Simulation summary

Q: What does GGA-PBEsol give for Hf2Ti2N4SO [Amm2, #38] (remark: doubtful: the cell and its end members may not have kept one structure)?
A: The energy of mixing from HfTiN2O and HfTiN2S in the I4mm structure is 63.58 meV/atom.